- gaseous Mo(NH2)4, name: tetraamidomolybdenum: B2GP-PLYP-D3(BJ)//ωB97X-D3(BJ) (remark: not checked against measurements) vertical ionization potential 5.83 eV, adiabatic ionisation energy 5.74 eV
- gaseous IrH2F, name: fluorodihydridoiridium: B2GP-PLYP-D3(BJ)//ωB97X-D3(BJ) (remark: not checked against measurements) vertical ionization potential 9.63 eV, adiabatic ionisation energy 9.50 eV, vertical EA 1.06 eV, adiabatic electron affinity 2.37 eV, anion vertical electron detachment energy (VEDE) 2.64 eV